Calculated properties

A sheet of Tl2O (R-3m) (1 layer) was studied in HSE03, where its computed minimum direct energy gap equals 1.286 eV.
Within DFT-PBEsol, Mg2Sn5GeO8 (Pm) is found to have a formation enthalpy of -1.61 eV per atom.
Within PET-OMat-S (machine-learned potential), a neutral missing Mn atom in MnPd (Pm-3m) (32-atom simulation cell, Mn-rich chemical potentials) is found to have a formation enthalpy of 0.92 eV.
A neutral missing O atom (site 2 of 2) in SiO2 (silicon dioxide) (P213) (24-atom simulation cell, Si-rich chemical potentials) was studied in DFT-PBEsol (remark: doubtful: it includes the strain energy of another functional's geometry), where its formation enthalpy equals 0.88 eV.
CsNaAu2 (110) (P4/mmm) (slab thickness = 8.3 Å) was studied in DFT-PBEsol (remark: doubtful: it includes the strain energy of another functional's geometry), where its surface energy per unit area equals 0.34 J m⁻².
Sn substituting for Sb in K2Sb2Al2O7 (P-3m1) (1 in 4) was studied in r2SCAN+rVV10, where its computed largest Eg near the Fermi energy equals 2.337 eV and its computed energy separation between the highest filled and lowest empty states equals 1.087 eV.
Within PBE+D3(BJ), the (101) surface of Bi2O2Se (I4/mmm) (3.7 Å film) (remark: doubtful: it includes the strain energy of another functional's geometry) is found to have a surface energy per unit area of 0.62 J m⁻².
CuAu-ordered InGaP2 was studied in DFT-PBEsol, where its computed band gap equals 0.91 eV. In experiments on InGaP2 (phase not stated), the band gap is 1.83 eV (p-type layer in tandem cell).
PtPdSi2 (100) (Pmn21) (slab thickness = 5.4 Å) was studied in DFT-PBE, where its surface energy per unit area equals 1.35 J m⁻².
Within PET-OMAD-S (machine-learned potential), In5GaAs2P4 (P1) is found to have a polycrystalline longitudinal elastic wave velocity vl of 4.500 km/s, a polycrystalline transverse sound velocity of 2.429 km/s and an elastic Debye temperature θD of 274.8 K.
Within PBE+D3(BJ), Si on the Sb site (3-fold site) in Sb2SSeTe (R3m) (1 of 14 replaced) is found to have a total spin magnetic moment of the cell of 1 Bohr magnetons and a largest atomic spin magnetic moment of 0.159 Bohr magnetons.
t-hafnium dioxide (100) (slab thickness = 8.9 Å) was studied in DFT (LDA), where its computed band gap equals 3.20 eV. In experiments on bulk HfO2 (phase not stated), the band gap is 5.5 eV.
Ga on the Mn site in H4FeMnO4 (P2/m) (1 of 4 replaced) was studied in rVV10 (remark: not the ground state), where its energy of substitution equals 0.33 eV.
A (11-20) slab of melonite (nickel ditelluride) (slab thickness = 5.8 Å) was studied in DFT-PBE, where its surface energy per unit area equals 0.53 J m⁻².
Within DFT-PBEsol, TaNbC2 (11-20) (P-6m2) (slab thickness = 5.5 Å) is found to have a workfunction of 3.94 eV.
CaF2-type nickel disilicide (110) (slab thickness = 11.4 Å) was studied in DFT-r2SCAN, where its surface energy per unit area equals 1.22 J m⁻².
Within WC, a neutral missing B atom (site 2 of 6) in B2NP (Cm) (24-atom cell, chemical potentials of the pure elements) (remark: doubtful: it includes the strain energy of another functional's geometry) is found to have a formation enthalpy of 1.85 eV.
Within PET-OMat-S (machine-learned potential), TaNb2 (Fmmm) (remark: without LO-TO splitting) is found to have a highest optical phonon frequency at Γ of 163 cm^-1.
A two-dimensional structure of ScNbP2Br2 (Pm) (1 layer thick) was studied in PBE+D3(BJ) (remark: doubtful), where its EA equals 4.68 eV.
Within DFT-PBE, Zr on the Y site in YCoGa5 (P4/mmm) (1 of 4 replaced) is found to have a unit-cell parameter a of 4.204 Å, a c of 6.786 Å, a ⟨dNN⟩ (dopant site, 12-fold coordination) of 2.942 Å and a change in average atomic volume of -1.765 %.
Within PET-MAD-S 1.6 (machine-learned potential), SrCu2As2 (101) (I4/mmm) (slab thickness = 11.6 Å) is found to have a surface energy per unit area of 0.71 J m⁻².
NaAgO (110) (F-43m) (slab thickness = 4.0 Å) was studied in DFT-r2SCAN, where its computed minimum direct energy gap equals 1.742 eV.
Within DFT-PBE, Mn substituting for Al (site 1 of 2) in GaAlN2 (P3m1) (1 in 8) is found to have a computed largest Eg near the Fermi energy of 1.155 eV and a computed energy separation between the highest filled and lowest empty states of 0.000 eV.
HgZnTe2 (11-20) (P3m1) (slab thickness = 9.0 Å) was studied in DFT-PBE, where its surface energy per unit area equals 0.10 J m⁻².